WCr4 in I4/m, (110) surface, 9.2 Å film / DFT (r2SCAN) / surface energy σ: 3.71 J m⁻²
BaMgPt$_{2}$Al in I-4m2, tetragonal, (100) surface, 6.4-Å-thick slab / r2SCAN+SOC (remark: doubtful: it includes the strain energy of another functional's geometry) / surface energy σ: 1.01 J m⁻²
Ca$_{2}$AlNbO$_{6}$ in P2$_{1}$/c, monoclinic, (010) surface, 10.8-Å-thick slab / MACE-MPA-0 (machine-learned potential) / surface energy σ: 1.21 J m⁻²
TaMnFeSn in F-43m, (110) surface, 10.7 Å film / PET-OMat-S (machine-learned potential) / surface energy σ: 1.82 J m⁻²
double perovskite La$_{2}$NiTiO$_{6}$, (010) surface, 11.1-Å-thick slab / DFT (r2SCAN) / surface energy σ: 1.25 J m⁻²
Pt2Ni5 in I4/mmm, (101) surface, 7.9 Å film / DFT (r2SCAN) (remark: doubtful: it includes the strain energy of another functional's geometry) / surface energy σ: 2.20 J m⁻²
Ag$_{3}$CuAl$_{3}$ in I4mm, tetragonal, (110) surface, 6.3-Å-thick slab / r2SCAN+rVV10 / surface energy σ: 1.22 J m⁻²
Hf$_{3}$RhCo$_{2}$ in Cmmm, orthorhombic, (100) surface, 6.7-Å-thick slab / optPBE-vdW (remark: doubtful: it includes the strain energy of another functional's geometry) / surface energy σ: 1.68 J m⁻²
Ti$_{4}$VIr$_{3}$ in I4/mmm, tetragonal, (100) surface, 10.8-Å-thick slab / DFT (r2SCAN) / surface energy σ: 2.18 J m⁻²
Mg$_{4}$Au$_{3}$As in R-3m, rhombohedral, (10-10) surface, 6.7-Å-thick slab / hybrid DFT (HSE06) (remark: doubtful: it includes the strain energy of another functional's geometry) / surface energy σ: 0.77 J m⁻²
ScAgTe$_{2}$O$_{8}$ in Cmmm, orthorhombic, (010) surface, 7.1-Å-thick slab / MACE-MPA-0 (machine-learned potential) / surface energy σ: 0.13 J m⁻²
YPt$_{4}$Ge in Pmma, orthorhombic, (001) surface, 13.7-Å-thick slab / DFT (r2SCAN) / surface energy σ: 0.98 J m⁻²
CuI$_{2}$Br in P2$_{1}$/m, monoclinic, (110) surface, 11.2-Å-thick slab / DFT (r2SCAN) / surface energy σ: 0.14 J m⁻²
CsTlZn$_{2}$Sb$_{2}$ in P-3m1, trigonal, (11-20) surface, 11.3-Å-thick slab / hybrid DFT (HSE06) / surface energy σ: 0.33 J m⁻²
Hf$_{5}$Ru$_{4}$Co in P4/mmm, tetragonal, (101) surface, 6.3-Å-thick slab / hybrid DFT (HSE06) (remark: doubtful: it includes the strain energy of another functional's geometry) / surface energy σ: 2.78 J m⁻²
Hf4AlC2Se in P-6m2, (11-20) surface, 8.3 Å film / hybrid DFT (HSE06) (remark: doubtful: it includes the strain energy of another functional's geometry) / surface energy σ: 2.30 J m⁻²
Pd$_{2}$CuAl$_{3}$ in P-3m1, trigonal, (11-20) surface, 4.3-Å-thick slab / DFT (PBEsol) / surface energy σ: 1.36 J m⁻²
TaW$_{3}$ in Immm, orthorhombic, (010) surface, 6.7-Å-thick slab / HISS (remark: doubtful: it includes the strain energy of another functional's geometry) / surface energy σ: 3.97 J m⁻²
Ti$_{2}$Co$_{7}$ in Fmmm, orthorhombic, (001) surface, 5.8-Å-thick slab / DFT (PBEsol) (remark: doubtful) / surface energy σ: 2.70 J m⁻²
Sc$_{4}$Au$_{3}$In in R-3m, rhombohedral, (11-20) surface, 7.2-Å-thick slab / hybrid DFT (HSE06) (remark: doubtful: it includes the strain energy of another functional's geometry) / surface energy σ: 1.15 J m⁻²
Mg$_{8}$Bi in I4/mmm, tetragonal, (101) surface, 12.1-Å-thick slab / DFT (r2SCAN) / surface energy σ: 0.71 J m⁻²
Ni$_{6}$SiS$_{2}$ in I4mm, tetragonal, (100) surface, 3.5-Å-thick slab / DFT (r2SCAN) / surface energy σ: 1.39 J m⁻²
InGaSe$_{3}$ in Cc, monoclinic, (010) surface, 17.9-Å-thick slab / hybrid DFT (HSE06) / surface energy σ: 0.30 J m⁻²
BaAgSn in P2$_{1}$3, cubic, (001) surface, 7.3-Å-thick slab / SevenNet-0 (machine-learned potential) / surface energy σ: 0.28 J m⁻²
Nb$_{7}$Ir$_{6}$ in R-3m, rhombohedral, (10-11) surface, 4.5-Å-thick slab / DFT (LDA) (remark: doubtful: it includes the strain energy of another functional's geometry) / surface energy σ: 3.28 J m⁻²
Cs2TlAs in Amm2, (010) surface, 11.2 Å film / DFT (PBEsol) / surface energy σ: 0.24 J m⁻²
Ta$_{5}$Mo in P-3m1, trigonal, (10-10) surface, 12.0-Å-thick slab / hybrid DFT (HSE06) (remark: doubtful: it includes the strain energy of another functional's geometry) / surface energy σ: 3.16 J m⁻²
Sc$_{3}$RuCo$_{2}$Sn$_{3}$ in P-62m, hexagonal, (10-10) surface, 19.2-Å-thick slab / PET-OMat-S (machine-learned potential) / surface energy σ: 1.34 J m⁻²
CaBiS$_{2}$Cl in C2/m, monoclinic, (100) surface, 6.6-Å-thick slab / MACE-MPA-0 (machine-learned potential) / surface energy σ: 0.34 J m⁻²
CdTe in Pmmn, orthorhombic, (001) surface, 13.8-Å-thick slab / DFT (r2SCAN) / surface energy σ: 0.44 J m⁻²
MnGaGe in I4/mmm, tetragonal, (001) surface, 11.5-Å-thick slab / SevenNet-0 (machine-learned potential) / surface energy σ: 0.39 J m⁻²
LuBiO$_{4}$ in P2$_{1}$/c, monoclinic, (001) surface, 7.6-Å-thick slab / DFT (PBEsol) / surface energy σ: 1.16 J m⁻²